Simulation summary

Calculations on SrCdF4 [P4/mmm, No. 123] with PET-MAD-S 1.6 (machine-learned potential) (remark: doubtful: the cell and its end members may not have kept one structure) yield an energy of mixing from CdF2 and SrF2 in the Fm-3m structure of 24.54 meV/atom.